First-principles data

Crystal  Symmetry  Theory  Result
ordered PbS$_{0.75}$Se$_{0.25}$  R$\bar{3}$m  GGA-PBE  calculated E$_{gap}$ 0.3 eV
ordered Mg$_{0.5}$Zn$_{0.5}$WO$_{4}$  P2  GGA-PBE  ΔE$_{f}$ -2.2 eV atom⁻¹